Computed values

## Hg4MgTe5 [No. 160]
HSE results
theoretical bandgap energy: 0.29 eV

## AlTaO4 [F-43m]
OFR2 results
enthalpy of formation: -2.84 eV/atom

## Ca4LiN6P3 [No. 229]
SCAN+rVV10 results
V/N: 14.5 Å³ per atom

## KBa2SbO5 [Immm]
r2SCAN+rVV10 results
V/N: 17.3 Å³ per atom

## CoPt2W [No. 65]
EAM (force field) results
V/N: 14.6 Å³ per atom

## CsKNa2S2 [P4mm]
DD-RSH-CAM results
theoretical bandgap energy: 4.25 eV

## BaLaPd2 [No. 123]
GAM results
B0: 37 GPa

## GeTe3V [No. 148]
rVV10 results
DOS within ~0.2 eV of EF: 0.768 states/eV per atom
spin polarization near the Fermi level: 91.97 %
highest spin magnetic moment among all atomic sites: 2.029 Bohr magnetons